Pt$_{3}$Sb$_{2}$ [Ibam], at the r2SCAN equilibrium geometry, lattice constants ordered c < a < b; r2SCAN+SOC; v$_{F}$ (Fermi-surface average): 6.59 ×10⁵ m/s